Calculated properties

Nb2MoRu (P4/mmm) / r2SCAN meta-GGA / unsigned quadrupole coupling constant (QCC) of Mo: 3.30 MHz / highest Mo NQR frequency: 0.990 MHz / Vzz(Ru): -4.89 ×10²¹ V/m² / electric field gradient asymmetry η at the ruthenium nucleus: 0.00 / unsigned quadrupole coupling constant (QCC) of Ru: 54.4 MHz / highest Ru NQR frequency: 16.3 MHz
Ni12PtSb3 (P4/mmm) / r2SCAN meta-GGA / shortest Ni–Ni distance: 2.56 Å / Ni–Pt nearest-neighbor distance: 2.56 Å / Ni–Sb nearest-neighbor distance: 2.58 Å
Fe5Ga2Al (I4/mmm) / r2SCAN meta-GGA / number of 3p electrons per aluminum atom in filled states: 2.6 / centre of gravity of the occupied Al 3p states with respect to the Fermi energy: -4.03 eV
CrP4O11 (P21/c) / r2SCAN+U / formation enthalpy: -2.30 eV per atom
BaN2F (Pmmn) / r2SCAN meta-GGA / current spin polarisation P: 100 %
ScZrPd2Sn2 (R3m) / r2SCAN meta-GGA / ρλ product along the least favorable axis: 36.7 ×10⁻¹⁶ Ω m²
Ba3CoRu2O9 (P-3m1) / r2SCAN+U / net magnetization: 0.00 μ_B/atom
Sr2Cu4InGe3 (P-4m2) / r2SCAN meta-GGA / reflectance dip wavelength: 450 nm / dip reflectance: 31 %